Calculations on Ba2LaAg5S6 (C2/m) (-1.2% biaxial strain in the (001) plane) with GGA-PBEsol yield a calculated E<sub>gap</sub> of 1.15 eV.
With HSE, we obtain for In<sub>3</sub>PAsBi (Pm, no. 6) (using the In<sub>3</sub>PAsSb cell parameters) (remark: doubtful: the step to a band edge, which was taken from another method's bands, may not hold here) a calculated E<sub>gap</sub> of 0.00 eV.
Calculations on In4TeSeS2 (P3m1) with GW (G₀W₀@PBE) yield a calculated E<sub>gap</sub> of 0.73 eV.
With GGA-PBEsol, we obtain for CdHgZnSe<sub>3</sub> (Imm2, no. 44) (remark: doubtful: the gap is so narrow that the bands may be crossed or inverted) a calculated E<sub>gap</sub> of 0.04 eV.
With PBE+D3(BJ), we obtain for Mo<sub>2</sub>PS<sub>2</sub> (R-3m, no. 166) (under an applied pressure of 4.5 GPa) a calculated E<sub>gap</sub> of 0.00 eV.
With GGA-PBE, we obtain for BaZrNi<sub>8</sub>Sn<sub>2</sub> (Cmmm, no. 65) (uniaxial [100] strain of -0.75%) a calculated E<sub>gap</sub> of 0.00 eV.
Calculations on magnesium metasilicate (MgSiO<sub>3</sub>) (R32, no. 155) (uniaxial [1-100] strain of +2.4%) with GGA-PBE yield a calculated E<sub>gap</sub> of 4.62 eV. In the lab, unstrained MgSiO3 (enstatite, Pbca) shows a band gap of 8.8 eV (300 K, normal-incidence specular reflectance).
Calculations on LiSbS<sub>2</sub> (Pmmm, no. 47) with LDA yield a calculated E<sub>gap</sub> of 0.00 eV.
With HSE06@PBE, we obtain for Ba<sub>3</sub>ZrHf<sub>2</sub>O<sub>9</sub> (P-3m1, no. 164) a calculated E<sub>gap</sub> of 5.19 eV.
With r2SCAN+rVV10, we obtain for CaCrCl<sub>5</sub> (C2/c, no. 15) (FM) (remark: doubtful) a calculated E<sub>gap</sub> of 1.40 eV.
With GGA-PBEsol, we obtain for yttrium oxide (Y<sub>2</sub>O<sub>3</sub>) (R-3c, no. 167) a calculated E<sub>gap</sub> of 4.39 eV. Experiment gives Y2O3 (cubic, Ia-3) a band gap of 5.6 eV.
Calculations on cadmium diarsenide (CdAs<sub>2</sub>) (I4<sub>1</sub>22, no. 98) (+2% isotropic strain within the (001) plane) with r²SCAN yield a calculated E<sub>gap</sub> of 0.48 eV. In the lab, unstrained CdAs2 (tetragonal, I4122) shows a band gap of 1.0 eV.